When rhombohedral Y$_{6}$PO$_{12}$ (R-3) is calculated with SevenNet-l3i5 (machine-learned potential) (remark: without LO-TO splitting), the highest-frequency Γ mode without LO–TO splitting is 653 cm⁻¹. We ran PBEsol on AgLaPtAu (R3m) and found that its near-Fermi-level density of states (DOS, window half-width ≈ 0.2 eV) is 0.366 states/eV per atom, its Fermi-surface average of v$_{F}$ is 5.982 10⁵ m/s, its Hill shear modulus is 27.70 GPa, its Young's modulus (Voigt–Reuss–Hill average) is 75.83 GPa, its C$_{11}$ is 153.6 GPa and its C$_{12}$ is 92.50 GPa.